Calculated properties

Compound  Space group  Case  Theory  Remark  Result
TlInAsBr  Fmmm  -  PET-OMat-S (machine-learned potential)  without LO-TO splitting  highest zone-center phonon 205 cm-1
monoclinic Pb3P2O8  C2  -  PET-OMat-S (machine-learned potential)  -  shear modulus (Hill average) 16.21 GPa; Young's modulus (Hill average) 38.30 GPa; Poisson's ratio (Hill average) 0.181; longitudinal speed of sound in a polycrystal 2.482 km/s; transverse speed of sound in a polycrystal 1.549 km/s; elastic Debye temperature 204.5 K
tetragonal calcium cobalt phosphide CaCoP  I41md  -  PBE  -  largest spin moment on one atom 0.410 μB
trigonal CsK2ScV2O8  P-3m1  -2% [11-20] uniaxial strain  PBE  -  volume 16.6 Å³/atom
hexagonal LuZn3PAs2  P-6m2  +1% [0001] uniaxial strain  LDA  -  electron effective mass 0.09 m_e
hexagonal NbWS2Te2  P-6m2  +2.25% [11-20]/[0001] shear strain  LDA  -  density of states within about 0.2 eV of the Fermi level 0.763 states/eV per atom
PdAu  P4/nmm  -  PBE  doubtful: the average over energy may be far from the value at the Fermi level itself, and can even change the other way  density of states within about 0.4 eV of the Fermi level 0.776 states/eV per atom
monoclinic tin silicide Sn3Si2  Cm  -3% (001) biaxial strain, out-of-plane dimension fixed  r²SCAN  -  energy relative to the unstrained cell 24.57 meV/atom; mean in-plane stress, positive in tension -4.887 GPa
orthorhombic zirconium titanium oxide ZrTi3O8  Cmmm  -2.4% (010) biaxial strain  PBEsol  -  computed band gap 2.01 eV
orthorhombic titanium molybdenum phosphide TiMoP  Pmn21  +2.4% (001) biaxial strain, out-of-plane dimension fixed  PBEsol  doubtful  energy relative to the unstrained cell 23.08 meV/atom
CuAu-ordered Ga2PAs  P-4m2  -0.5% uniaxial strain along [001]  PBEsol  without LO-TO splitting  highest zone-center phonon 345 cm-1
tetragonal calcium lead titanium oxide CaPbTi2O6  P4/mmm  -  GW (G0W0 from PBE)  -  computed smallest direct gap 3.259 eV
α-elemental gallium  -  -3.6% (001) biaxial strain, out-of-plane dimension fixed  PBEsol  -  density of states within about 0.2 eV of the Fermi level 0.180 states/eV per atom; energy relative to the unstrained cell 25.84 meV/atom; mean in-plane stress, positive in tension -6.555 GPa
monoclinic AuAsP2O7  C2  -  PBE  doubtful: it includes the strain energy of another functional's geometry  formation energy -1.43 eV/atom
orthorhombic AlB2N3  Cmcm  -  HSE06@PBE  -  computed smallest direct gap 4.791 eV
monoclinic CdHgCl2Br2  P21/m  -1.6% [010] uniaxial strain  vdW-DF2  -  electron effective mass 0.34 m_e
rhombohedral K4Cl3Br  R-3m  +3% (0001) biaxial strain  PBEsol  -  static dielectric constant 5.7
GeSn2S3Se3  Cm  on the lattice of ZrSn2S3Se3  r²SCAN+rVV10  -  hole mass (harmonic mean over directions) 1.249 m_e
hexagonal Au-Cd compound AuCd  P-6m2  -  r²SCAN  doubtful  mean Fermi velocity 12.81 10⁵ m/s
trigonal GeSi3O8  P321  -  PBE  doubtful: it includes the strain energy of another functional's geometry  formation energy -2.50 eV/atom
VSnAs2Cl2  P2/m  at 1 GPa  LDA  -  magnetic moment 0.07 μB/atom
HfZrGeSiO8  I-4  -  LDA  -  computed band gap 3.97 eV
Pb2SSe  R-3m  -1% uniaxial strain along [1-100]  PET-MAD-S 1.6 (machine-learned potential)  without LO-TO splitting  highest zone-center phonon 189 cm-1
cubic Ag-Fe-Ni-Al compound AgFeNiAl  F-43m  -  PET-OMat-S (machine-learned potential)  without LO-TO splitting  highest zone-center phonon 264 cm-1